{"formula": "α-alumina", "sg": "R-3c, #167", "case": "rhenium at the aluminum position, μ_tot(q = +3) = 1 μB, μ_tot(q = +2) = 2 μB", "xc": "HSE06", "remark": "such values missed their lab check", "photoluminescence linewidth at 0 K for recombination of a conduction-band electron with the defect in charge state +3 [eV]": 0.73}
{"formula": "w-aluminum nitride", "case": "nitrogen interstitial, μ_tot(q = +1) = 2 μB, μ_tot(q = 0) = 1 μB", "xc": "HSE06", "remark": "such values missed their lab check", "photoluminescence linewidth at 0 K for recombination of a conduction-band electron with the defect in charge state +1 [eV]": 0.54, "emission FWHM at 0 K for hole capture in charge state 0 [eV]": 0.63}
{"formula": "diamond (carbon)", "case": "substitutional magnesium atom, μ_tot(q = 0) = 2 μB, μ_tot(q = -1) = 1 μB", "xc": "r2SCAN", "remark": "such values missed their lab check", "emission FWHM at 0 K for hole capture in charge state -1 [eV]": 0.10}
{"formula": "monoclinic hafnium oxide", "case": "fluorine at the oxygen position next to titanium at the hafnium position, 3-coordinate O site, mean O–Hf bond length 2.08 Å, spin-only moments 0 μB (charge +1) and 1 μB (charge 0), charge 0 in a higher-lying local minimum", "xc": "DD-r²SCAN", "remark": "such values missed their lab check", "photoluminescence linewidth at 0 K for recombination of a conduction-band electron with the defect in charge state +1 [eV]": 0.61}
{"formula": "wurtzite gallium nitride", "sg": "P63mc, #186", "case": "iron at the gallium position next to the fluorine interstitial, net magnetization 3 μB (q = +1), 4 μB (q = 0), metastable geometry for q = 0", "xc": "HISS", "remark": "the same atoms are lower as another defect; may be a broken-symmetry spin state; the pair isn't bound at some charges; such values missed their lab check", "photoluminescence linewidth at 0 K for recombination of a conduction-band electron with the defect in charge state +1 [eV]": 0.47}
{"formula": "A-type lanthanum oxide", "case": "oxygen interstitial, net magnetization 0 μB (q = 0), 1 μB (q = -1), metastable geometry for q = -1", "xc": "HSE06", "remark": "one charge is never the lowest (negative U); the host also self-traps holes; such values missed their lab check", "emission FWHM at 0 K for hole capture in charge state -1 [eV]": 0.48}
{"formula": "cubic yttrium oxide", "case": "yttrium vacancy, Y site with 6 O ligands, mean bond length 2.28 Å, net spin moment 1 μB when the charge is -2 and 0 μB when it is -3", "xc": "HISS", "remark": "one charge is never the lowest (negative U); such values missed their lab check", "photoluminescence linewidth at 0 K for recombination of a conduction-band electron with the defect in charge state -2 [eV]": 0.58}
{"formula": "cubic BN (boron nitride)", "sg": "F-43m, #216", "case": "titanium at the boron position, μ_tot(q = +1) = 0 μB, μ_tot(q = 0) = 1 μB", "xc": "HISS", "remark": "such values missed their lab check", "photoluminescence linewidth at 0 K for recombination of a conduction-band electron with the defect in charge state +1 [eV]": 0.65, "emission FWHM at 0 K for hole capture in charge state 0 [eV]": 0.62}
{"formula": "HfZrO4 (HZO)", "sg": "Pc, #7", "case": "iron at the hafnium position, μ_tot(q = +1) = 5 μB, μ_tot(q = 0) = 6 μB", "xc": "HISS", "remark": "the same atoms are lower as another defect; the spin is unsure; such values missed their lab check", "photoluminescence linewidth at 0 K for recombination of a conduction-band electron with the defect in charge state +1 [eV]": 0.64}
{"formula": "4H-silicon carbide", "case": "scandium at the silicon position next to vanadium at the silicon position, kk configuration on Si sites, total magnetic moment 1 μ_B for q = -1 and 2 μ_B for q = -2", "xc": "r2SCAN", "remark": "the pair isn't bound at some charges; such values missed their lab check", "emission FWHM at 0 K for hole capture in charge state -2 [eV]": 0.40}
{"formula": "zircon (ZrSiO4)", "case": "silicon vacancy, net magnetization 1 μB (q = -1), 0 μB (q = -2), metastable geometry for q = -1", "xc": "DD-r²SCAN", "remark": "one charge is never the lowest (negative U); such values missed their lab check", "photoluminescence linewidth at 0 K for recombination of a conduction-band electron with the defect in charge state -1 [eV]": 0.54, "emission FWHM at 0 K for hole capture in charge state -2 [eV]": 0.59}
{"formula": "diamond cubic silicon", "sg": "Fd-3m, #227", "case": "substitutional indium atom next to a substitutional zinc atom, μ_tot(q = 0) = 1 μB, μ_tot(q = -1) = 0 μB", "xc": "HISS", "remark": "such values missed their lab check", "photoluminescence linewidth at 0 K for recombination of a conduction-band electron with the defect in charge state 0 [eV]": 0.15, "emission FWHM at 0 K for hole capture in charge state -1 [eV]": 0.05}
{"formula": "tetragonal strontium titanate", "case": "rhodium at the titanium position, μ_tot(q = 0) = 1 μB, μ_tot(q = -1) = 0 μB", "xc": "HISS", "remark": "depends on the cell's size; may include a distortion of the host itself; such values missed their lab check", "photoluminescence linewidth at 0 K for recombination of a conduction-band electron with the defect in charge state 0 [eV]": 0.52}
{"formula": "monoclinic InGaZnO4 (IGZO)", "sg": "P2/m, #10", "case": "nitrogen at the oxygen position next to the zinc vacancy, cations ordered, O site, first shell of 2 Ga + 2 Zn with mean distance 2.03 Å, m_tot = 0 μB at q = -1 and 1 μB at q = -2, metastable (not lowest-energy) state at q = -1", "xc": "DD-r²SCAN", "remark": "one charge is never the lowest (negative U); a lower electronic state was found; such values missed their lab check", "photoluminescence linewidth at 0 K for recombination of a conduction-band electron with the defect in charge state -1 [eV]": 0.48}
{"formula": "zinc-blende gallium arsenide", "case": "arsenic-on-gallium antisite next to the gallium vacancy, μ_tot(q = +1) = 2 μB, μ_tot(q = 0) = 1 μB", "xc": "r2SCAN", "remark": "the same atoms are lower as another defect; the spin is unsure; depends on the cell's size; such values missed their lab check", "photoluminescence linewidth at 0 K for recombination of a conduction-band electron with the defect in charge state +1 [eV]": 0.09}
{"formula": "rutile germanium dioxide", "case": "molybdenum at the germanium position, μ_tot(q = +1) = 1 μB, μ_tot(q = 0) = 2 μB", "xc": "r2SCAN", "remark": "such values missed their lab check", "emission FWHM at 0 K for hole capture in charge state 0 [eV]": 0.59}